Calculated properties

Y2Cu2GeSn (P3m1), neutral Y vacancy (site 1 of 2), 24-atom cell by DFT (LDA) -> DOS within ~0.4 eV of EF 0.395 states/eV per atom